DFT results

We ran PBEsol on r2SCAN+rVV10 geometries on a shorted capacitor of polar (Pca21) Hf0.5Zr0.5O2 (001) between Ti-ended TiN(111) electrodes (8 cation planes thick, ordered alloy, rock-salt TiN strained to fit the film, single domain, polarization counted from cubic fluorite, with Ge in place of all the outermost cations at its top interface) (remark: not checked against measurements; an interface reacted; such voltages were far off in lab checks, mostly with the wrong sign) and found that its built-in voltage (top electron barrier minus bottom, at zero displacement field) is 1.39 V.
We ran transition-state theory on HSE06-D3(BJ)//r2SCAN+rVV10 on the reaction PH2* + H* → PH* + H2(g) (elimination from an adsorbed fragment; the group's H leaves with the other site's H) at two bonded surface atoms (Ga-PH2 and Sb-H) on otherwise adsorbate-free GaSb(110) surface (1.58 nm² cell) (remark: not checked against measurements; a higher saddle may lie on the way) and found that its log10 of the rate constant of crossing the barrier in s⁻¹ (400 °C) is 1.8, its log10 of the rate constant of crossing the barrier in s⁻¹ (550 °C) is 4.0 and its log10 of the rate constant of crossing the barrier in s⁻¹ (700 °C) is 5.5.
When a Ga atom (bonded to 6 O; 3.48 Å from the defect) at interstitial H (charge -1; as H on metal; nearest metals In at 1.8 Å, In at 2.1 Å, In at 3.1 Å, Ga at 3.3 Å and Ga at 3.3 Å) in amorphous ternary oxide containing indium and gallium in a mole ratio of 1 to 1 is calculated with HSE06 on r2SCAN geometries (remark: such values missed their lab check; a learned potential made the glass; usually not the lowest form at this charge; includes a lasting rearrangement of the glass), the quadrupole coupling C_Q of ⁷¹Ga is -16.9 MHz.
When a surface Si atom (bonded to 4 O, and to N of the adsorbate; 1.2 Å below the adsorbate-free surface's top heavy atom) beside intact adsorbed HfCp(NMe2)3 on amorphous SiO2 with a surface fluorine density of 4.1 nm⁻² (coverage 0.69 per nm²) is calculated with HSE06 ΔSCF on r2SCAN+rVV10 geometries (remark: its lab check passed, but had no case like this; one small patch, and a learned potential made the glass; the surface is metastable, as it has a lower form), the core-level Si 2p3/2 binding energy (from the vacuum level of the adsorbate-free surface, calibrated to one measured line) is 109.07 eV and the core-level Si 2p3/2 binding-energy shift (relative to the substrate's own line) is -0.50 eV.
We ran DFT (LDA) on the Ruddlesden–Popper (RP) compound Ba5Zr4O13 (stress-free, space group C2/c, the ideal Ruddlesden-Popper cell's axes a ≤ b, single domain at 0 K and fixed strain) (remark: its symmetry isn't settled) and found that its lowest principal static permittivity is 31.1, its middle principal static permittivity is 42.2 and its highest principal static permittivity is 52.4.
When N on C's site next to S on C's site in C (space group Fd-3m) (charge +2, spin 1/2, about C3v symmetry) is calculated with DFT-HSE06, the net spin on all the C atoms is 0.19 electrons, the net spin on all the N atoms is 0.45 electrons and the net spin on all the S atoms is 0.35 electrons.
When the reaction H* + H* → H2(g) (recombinative desorption) at two bonded surface atoms (In-H and N-H) on otherwise adsorbate-free InN(10-10) surface (1.61 nm² cell) is calculated with rev-vdW-DF2//r2SCAN+rVV10 (remark: r2SCAN+rVV10 missed its lab check on barriers), the activation barrier is 2.33 eV and the reverse barrier (from the adsorbed products) is 0.66 eV.
When a Cl atom (bonded to Mo, and to Rh of the surface; one of 2 alike) of intact adsorbed MoCl5 on clean (111) surface of rhodium (coverage 1.01 per nm²) is calculated with r2SCAN ΔSCF on r2SCAN+rVV10 geometries (remark: not checked against measurements; includes a rearrangement of the slab), the core-level Cl 2p3/2 binding-energy shift (relative to Cl bonded to H in gaseous HCl, after adding the adsorbate-free surface's work function) is -3.86 eV, the initial-state part of the Cl 2p3/2 shift (relative to Cl bonded to H in gaseous HCl, after adding the adsorbate-free surface's work function) is 0.57 eV and the final-state (screening) part of the Cl 2p3/2 shift (relative to Cl bonded to H in gaseous HCl, after adding the adsorbate-free surface's work function) is -4.43 eV.